HfCoSi [Pnma, orthorhombic] / r2SCAN / net magnetic moment μ: 0.3 μ_B/atom
LaMgCu$_2$ [Fm$\bar{3}$m, cubic] / r2SCAN / net magnetic moment μ: 0.0 μ_B/atom
tetragonal CsPb$_2$Br$_5$ / PBE / net magnetic moment μ: 0.0 μ_B/atom
TmCr(BO3)2 [R-3] / PBE (remark: 4f moments left out) / net magnetic moment μ: 0.0 μ_B/atom
Ti$_2$W$_3$As$_4$ [P4$_2$/m, tetragonal] / r2SCAN / net magnetic moment μ: 0.0 μ_B/atom
MnFe$_2$O$_4$ [I$\bar{4}$, tetragonal] / r2SCAN+U / net magnetic moment μ: 0.7 μ_B/atom; vs measured: MnFe2O4 (spinel, Fd-3m): saturation moment per atom 0.714 μB
NaBiTi$_2$O$_6$ [Amm2, orthorhombic] / r2SCAN+rVV10 / net magnetic moment μ: 0.0 μ_B/atom
BiSb [R3m, rhombohedral] / r2SCAN+D4 / net magnetic moment μ: 0.0 μ_B/atom
VSeBr [Pmmn, orthorhombic] / r2SCAN (remark: the magnetic order is undecided) / net magnetic moment μ: 0.7 μ_B/atom
Ba2PdO2Cl2 [I4/mmm] / r2SCAN / net magnetic moment μ: 0.0 μ_B/atom
Co2TiIn [Fm-3m] / r2SCAN / net magnetic moment μ: 0.0 μ_B/atom
CeMoO$_3$ [Pnma, orthorhombic] / r2SCAN+U (remark: the magnetic order is undecided) / net magnetic moment μ: 0.2 μ_B/atom
CsLi$_2$Mg$_2$Sn$_2$ [R$\bar{3}$m, rhombohedral] / r2SCAN / net magnetic moment μ: 0.1 μ_B/atom
NaLa$_2$IrO$_6$ [P2$_1$/c, monoclinic] / r2SCAN+rVV10 / net magnetic moment μ: 0.0 μ_B/atom
sanguite (KCuCl$_3$) / r2SCAN+rVV10 / net magnetic moment μ: 0.0 μ_B/atom
NaCu2O2 [Pnma] / r2SCAN+rVV10 (remark: the magnetic order is undecided) / net magnetic moment μ: 0.0 μ_B/atom
BaTcP [P4/nmm, tetragonal] / r2SCAN / net magnetic moment μ: 0.2 μ_B/atom
FeNbO4 [I41md] / r2SCAN / net magnetic moment μ: 0.0 μ_B/atom
Ba$_3$SrNb$_2$O$_9$ [P$\bar{3}$m1, trigonal] / r2SCAN / net magnetic moment μ: 0.0 μ_B/atom
Fe$_2$O$_3$ [Pnma, orthorhombic] / r2SCAN+U / net magnetic moment μ: 0.0 μ_B/atom; vs measured: Fe2O3 (γ (maghemite), cubic): saturation moment per atom 0.48 μB
ThFeP [I4$_1$md, tetragonal] / r2SCAN (remark: the magnetic order is undecided) / net magnetic moment μ: 0.0 μ_B/atom
VNiB$_2$ [Pnma, orthorhombic] / PBE / net magnetic moment μ: 0.0 μ_B/atom
Rb2ScGaCl6 [Fm-3m] / r2SCAN+rVV10 / net magnetic moment μ: 0.0 μ_B/atom
Li4MnFe3O8 [P-1] / r2SCAN+U / net magnetic moment μ: 0.0 μ_B/atom